First-principles data

crystal & space group & case & functional & remark & magnetic moment [μ_B/atom] \\
\hline
Ba2FeTaO6 & Fm-3m & on the lattice of Ba2AlTaO6 & TASK & - & 0.50 \\
trigonal PbRuTeO$_{6}$ & P312 & +2% biaxial strain in the (0001) plane & LAK & - & 0.22 \\
tetragonal YFeB & P4/nmm & - & r²SCAN & - & 0.55 \\
cubic CrMn$_{2}$Ni & Fm$\bar{3}$m & +1.2% biaxial strain in the (001) plane & r²SCAN & - & 3.01 \\
rhombohedral VFeF$_{6}$ & R$\bar{3}$ & +1% biaxial strain in the (0001) plane & r²SCAN & - & 0.38 \\
tetragonal BaVNiAs$_{2}$ & I$\bar{4}$m2 & on the lattice of BaVNiP2 & GGA-PBEsol & - & 0.20 \\
tetragonal Co$_{2}$NiAl & P4/mmm & -3% uniaxial strain along [110] & LDA & - & 0.63 \\
tetragonal V$_{3}$O$_{4}$ & I4/mmm & on the lattice of Ti3O4 & GGA-PBEsol & doubtful & 0.17 \\
tetragonal Ba$_{2}$Cu$_{2}$CoO$_{2}$S$_{2}$ & I4/mmm & at 12 GPa & HSE & - & 0.30 \\
Mo5S2Se6Te2 & P3m1 & on the lattice of Hf5S2Se6Te2 & LDA & - & 0.07 \\
CrSn2 & P6222 & - & HSE & not the ground state & 1.40 \\
cubic TiFe$_{4}$Pd & F$\bar{4}$3m & on the lattice of ZrFe4Pd & r²SCAN+SOC & doubtful & 1.57 \\
cubic Na$_{2}$Rh & Fm$\bar{3}$m & - & WC+SOC & - & 0.23 \\
tetragonal Pt$_{2}$Fe$_{5}$Pd & I4/mmm & - & mBEEF & - & 2.05 \\
BaSrFe2N6 & Fm-3m & - & r²SCAN & - & 1.19 \\
monoclinic Fe$_{2}$NiPd & C2/m & - & GGA-PBEsol & - & 1.60 \\
tetragonal CoPt$_{8}$ & I4/mmm & +0.75% biaxial strain in the (001) plane & TM & - & 0.40 \\
orthorhombic SrCuCrAs$_{2}$ & F222 & - & GGA-PBEsol & - & 0.59 \\
VNiC & P-62m & on the lattice of TiNiC & LDA+SOC & - & 0.00 \\
monoclinic gadolinium disilicate (Gd$_{2}$Si$_{2}$O$_{7}$) & C2/m & at 20 GPa & HSE & - & 1.27 \\
orthorhombic PrIrPt & Imma & - & LDA & - & 0.66 \\
HfMnAu4 & P4/mmm & at 8 GPa & rSCAN & - & 0.69 \\
cubic MoCd$_{4}$ & Im$\bar{3}$m & - & HISS & - & 0.80 \\
trigonal VMoSSe3 & P3m1, trigonal & keeping the NbMoSSe3 lattice & rVV10 & - & 0.16 \\